Calculated properties

Crystal & Space group & System & Theory & Result \\
\hline
Al7P2N3Sb2 & Cm & - & DFT-r2SCAN & density of states within about 0.4 eV of the Fermi level 0.115 states/eV per atom \\
Hf5Ga4 & P63/mcm & cell parameters taken from Hf5Al4 & DFT-r2SCAN & density of states within about 0.4 eV of the Fermi level 0.810 states/eV per atom; shear modulus (Hill average) 37.68 GPa; Young's modulus (Hill average) 101.8 GPa; elastic constant C11 200.5 GPa; elastic constant C12 92.65 GPa; elastic constant C13 65.76 GPa \\
Mn5B6 & Cmmm & spins ferromagnetic & DFT-r2SCAN & density of states within about 0.4 eV of the Fermi level 0.333 states/eV per atom; spin polarisation near the Fermi level 12.99 %; largest spin moment on one atom 2.513 μB \\
Ti8Co7Ir & I4/mmm & at 16 GPa & DFT-PBEsol & density of states within about 0.4 eV of the Fermi level 1.121 states/eV per atom; spin polarisation near the Fermi level 5.28 %; largest spin moment on one atom 0.889 μB \\
CrRu2MgZn & Pmmn & under biaxial strain of +0.75% in the (100) plane & DFT-HSE06 & density of states within about 0.4 eV of the Fermi level 0.301 states/eV per atom; energy relative to the unstrained cell 0.889 meV/atom; mean in-plane stress, positive in tension 1.281 GPa \\
WOs3P6Sb2 & Cm & - & WC & density of states within about 0.4 eV of the Fermi level 0.350 states/eV per atom \\
Ti3SnSe3Te5 & P3m1 & - & DFT-HSE06 & density of states within about 0.4 eV of the Fermi level 0.233 states/eV per atom \\
In6NSb2PAs2 & Cm & biaxially strained by +2.4% in the (001) plane, cell otherwise fixed & DFT-HSE06 & density of states within about 0.4 eV of the Fermi level 0.079 states/eV per atom; energy relative to the unstrained cell 12.54 meV/atom; mean in-plane stress, positive in tension 2.918 GPa \\
V2Sn3Se10 & P-3m1 & - & PBEsol+SOC & density of states within about 0.4 eV of the Fermi level 0.440 states/eV per atom; largest spin moment on one atom 1.361 μB; largest orbital moment on one atom, in size 0.027 μB \\
NiIrPt4Al8 & P2/m & - & optPBE-vdW & density of states within about 0.4 eV of the Fermi level 0.268 states/eV per atom \\
ordered MgNi5As1.5P0.5 & C2 & - & DFT-HSE06 & density of states within about 0.4 eV of the Fermi level 0.384 states/eV per atom \\
LiCu2F4 & Fd-3m & cell parameters taken from LiAg2F4 & DFT (LDA) & density of states within about 0.4 eV of the Fermi level 0.821 states/eV per atom; spin polarisation near the Fermi level -75.51 %; largest spin moment on one atom 0.409 μB \\